DFT results

| Crystal | Space group | Case | Method | Remark | Result |
|---|---|---|---|---|---|
| Al3Ti (titanium trialuminide) | I4/mmm | O atoms dispersed at random in the lattice interstices, D022 structure, 12.0 per 100 lattice sites | PBEsol | - | d_min(O–O) 2.37 Å; minimum O–Ti nearest-neighbor distance 2.00 Å; minimum O–Al nearest-neighbor distance 1.77 Å; d_min(Ti–Ti) 3.32 Å; minimum Ti–Al nearest-neighbor distance 2.56 Å; d_min(Al–Al) 2.58 Å |
| gaseous RhH(CO)2 | - | name: dicarbonylhydridorhodium | ωB97M-V without VV10//ωB97X-D3(BJ) | not checked against measurements | average static electronic dipole polarizability 10.4 Å^3 |
| amorphous Ga-Zn oxide (Ga:Zn = 1:5) | - | Zn atom (bonded to 4 O; 3.97 Å from the defect) at an O vacancy holding one H (charge +1; as H on metal; the missing O was bonded to 4 Zn; nearest metals Zn at 1.7 Å, Zn at 2.1 Å, Zn at 2.7 Å, Zn at 2.7 Å and Ga at 3.2 Å) | r2SCAN | not checked against measurements; a learned potential made the glass; without the cell's charged background, about 0.2 eV higher per unit of positive charge; with the core hole its sign may differ | Zn 1s XPS binding energy shift (initial-state approximation) referenced to the mean of all Zn sites in the defect-free film 0.24 eV; initial-state ΔBE(Zn 1s) vs. the same atom without the defect 0.10 eV |
| Cu (copper) | Fm-3m | pair of carbon interstitials, 108-site supercell, 1.34 Å apart, sharing 3 host neighbours, one C beside 4 Cu, one C beside 6 Cu | r2SCAN | not checked against measurements | Eb (positive if bound) -0.197 eV |
| Mg-doped tetragonal (P42/nmc) Hf0.5Zr0.5O2 with Mg on 9.38% of cation sites and compensating vacancies on 4.69% of O sites | - | stress-free, one quasi-random Zr15Hf14Mg3O61 cell | r2SCAN+rVV10 | - | density ρ 7.796 g/cm3; effective polar phonon frequency 244 cm-1 |
| gas-phase reaction CoCp(CO) + SiH3OH → CoH(OSiH3)Cp(CO) | - | second reactant: a molecular model of a lone silanol, in its smallest model; surface modeled: silica | ωB97M-V//ωB97X-D3(BJ) | not checked against measurements | enthalpy of the singlet transition state relative to the separated reactants at 298 K 95.0 kJ/mol |
| second intermediate in the aqueous cleavage of the Si-H bond of Si(OSiH3)3-H (a cluster model of silicon's native oxide) by OH⁻ | - | 3 further explicit waters, etchant at 1 mol/L, associative path; at this point: with the bond broken and a new group on the center | ωB97M-V/SMD//B3LYP-D4 | - | intrinsic atomic orbital (IAO) charge on the Si center 1.93 e; IAO charge on the leaving H -0.56 e |
| monoclinic hafnium(IV) oxide | P21/c | complex of a Hf vacancy defect and a W atom occupying a Hf lattice site, in its lowest form at each charge | DD-r2SCAN | the supercell may bias an open shell's anisotropy; not checked against measurements | strain derivative of the defect formation energy, dE_f/dε, for biaxial tension in the (001) plane, q = -3, EF at the VBM -142 meV/%; linear coefficient of E_f(ε) for uniaxial stress in the [100] direction, ε > 0 in tension, charge state -3, εF at the VBM -150 meV/% |
| CH3NCH2* → CH3NCH* + H* on W(110) | - | - | r2SCAN+rVV10//rev-vdW-DF2 | not checked against measurements | reaction energy with each species adsorbed separately -0.89 eV |
| adsorbed H2 + adsorbed O → adsorbed OH + adsorbed H over Mo(321) | - | - | harmonic transition-state theory on rev-vdW-DF2 | this method missed its lab check on barriers | log10 of the forward rate constant in s⁻¹ at 200 °C, per site at unit coverages 3.4; log10 of the forward rate constant in s⁻¹ at 300 °C, per site at unit coverages 5.0; log10 of the forward rate constant in s⁻¹ at 400 °C, per site at unit coverages 6.2; log10 of the reverse rate coefficient in s⁻¹ per surface site at 300 °C, for unit coverages of the reacting species 3.2 |
| gas-phase dissociative ionization e⁻ + IrCp(CO)(SMe2) → IrCp(CO) + Me2S⁺ + 2 e⁻ | - | - | B2GP-PLYP-D3(BJ)//ωB97X-D3(BJ) | not checked against measurements; a ground state's spin is unsure | thermodynamic energy threshold E_thr at 0 K 11.01 eV |
| a shorted capacitor of polar (Pca21) Hf0.5Zr0.5O2 (111) between Ru(0001) electrodes | - | 6 cation planes thick, ordered alloy, hcp Ru strained to fit the film, abrupt single-domain model, polarization counted from cubic fluorite, with 1/2 F added for each outermost cation at its top interface, polarized away from the top interface, at the interface that the polarization points away from | r2SCAN+rVV10 | not checked against measurements | interfacial separation (outermost film cations to first electrode plane) 3.60 Å; buckling of the interfacial electrode plane 0.11 Å; Bader charge summed over the near half of the electrode, per interface area 3.42 e/nm²; average Bader charge of the film's outermost F atoms -0.79 e; average Bader charge of the film's outermost O atoms -1.18 e; max. height of film F above the film's terminating cation layer 1.17 Å |